Calculated properties

Q: What does r²SCAN+rVV10 give for the reaction SiMe2(tBu)(NMe2) → C8H20NSi* + H* (by C-H scission; SiMe2(tBu)(NMe2) = (tert-butyl)(dimethylamino)dimethylsilane) on bare W(110) (1.13 nm² cell)?
A: The Bader atomic charge of the W atom taking part in the reaction, at the transition state is 0.22 e, the Bader atomic charge of the C atom taking part in the reaction, at the transition state is -1.00 e and the Bader atomic charge of the H atom taking part in the reaction, at the transition state is -0.09 e.